[HSE06 hybrid DFT] orthorhombic ScZr2Au3Al3 (Amm2): N(E) within ~0.2 eV of E_F = 0.300 states/eV per atom
[SCAN+rVV10] tetragonal Fe4Ni3 (I4/mmm), uniaxially strained by -3.6% along [001]: total magnetic moment per atom = 1.90 μB per atom
[AM05] monoclinic Mg2ScMoO6 (C2/m): total magnetic moment per atom = 0.10 μB per atom
[MS-B86bl] Heusler HfCo2Sn: N(E) within ~0.4 eV of E_F = 0.220 states/eV per atom, spin polarization near the Fermi level = 85.50 %, highest spin moment of any atom = 1.146 μ_B
[optB86b-vdW] triclinic C18H12AgS12 (P-1): calculated band gap = 0.00 eV
[DFT (PBEsol)] orthorhombic ordered Ga0.625Al0.375P (Amm2) (remark: doubtful): average electron effective mass = 0.36 m_0
[DFT (PBEsol)] orthorhombic Ti4Mn3Ru (Pmmm), (001) plane strained biaxially by -1.6%: calculated band gap = 0.00 eV
[r2SCAN meta-GGA] orthorhombic TaPtSi (Pnma), (001) plane strained biaxially by +0.75%: cell volume per atom = 15.2 A^3/atom
[DFT-LDA] cubic BZO (Pm-3m), (110) plane strained biaxially by -1%: calculated band gap = 3.06 eV [experiment: unstrained BaZrO3 (cubic perovskite, Pm-3m): band gap 5.3 eV]
[HSE06+D3(BJ)] monoclinic Sn2Ta2Se7Te (Pm) (remark: doubtful: it includes the strain energy of another functional's geometry): enthalpy of formation = -0.53 eV per atom
[r2SCAN meta-GGA] rhombohedral Co2Cu3 (R-3m): a-axis length = 2.500 Å, cell length c = 30.91 Å, crystal density = 9.187 g/cm^3, mean nearest-neighbour distance = 2.467 Å
[r2SCAN meta-GGA] Ba2MgWO6 (P4/mmm), P4/mmm order with 67% unlike pairs: crystal density = 7.079 g/cm^3, mean nearest-neighbour distance = 2.130 Å
[MACE-MPA-0 (machine-learned potential)] rhombohedral In4AlSb2As3 (R3m): enthalpy of formation = -0.19 eV per atom
[PET-OMAD-S (machine-learned potential)] orthorhombic Pt5Ga3 (Pbam): G_VRH = 49.54 GPa, Young's modulus E in the Hill approximation = 136.8 GPa, ν_VRH = 0.381, polycrystalline longitudinal sound velocity = 3.923 km/s, transverse acoustic velocity v_T in polycrystalline form = 1.718 km/s, Θ_D (elastic) = 236.0 K
[MS-B86bl] Hf2Ag5 (I4/mmm): N(E) within ~0.2 eV of E_F = 0.355 states/eV per atom
[DFT (PBEsol)] rhombohedral In2Au2Al3Sb7 (R3m): cell volume per atom = 30.4 A^3/atom
[PET-OMat-S (machine-learned potential)] hexagonal PdCuIn (P-6m2): enthalpy of formation = -0.22 eV per atom
[DFT (PBEsol)] BiInCl6 (R-3): elastic stiffness c33 = 44.73 GPa, elastic stiffness c44 = 20.55 GPa, ν_VRH = 0.248, polycrystalline longitudinal sound velocity = 3.168 km/s, transverse acoustic velocity v_T in polycrystalline form = 1.833 km/s, Θ_D (elastic) = 203.7 K
[HSE06+D3] orthorhombic C2Cl4N3P (Cmcm), at a pressure of 0.5 GPa: cell volume per atom = 19.5 A^3/atom
[DFT (PBEsol)] orthorhombic Na2SiSe3 (Cmc21): transverse acoustic velocity v_T in polycrystalline form = 1.635 km/s, Θ_D (elastic) = 181.3 K
[r2SCAN meta-GGA] Y2Si2S7 (C2/m): transverse acoustic velocity v_T in polycrystalline form = 2.993 km/s, Θ_D (elastic) = 343.4 K
[r²SCAN-L] PbClI (P4/nmm) (remark: doubtful: it includes the strain energy of another functional's geometry): enthalpy of formation = -1.13 eV per atom
[MEAM (force field)] hexagonal Mn2Fe9Co (P-6m2), uniaxially strained by -3% along [0001]: cell volume per atom = 11.7 A^3/atom
[DFT (PBEsol)] rhombohedral SrZnC2O6 (R-3): low-frequency dielectric constant = 12.0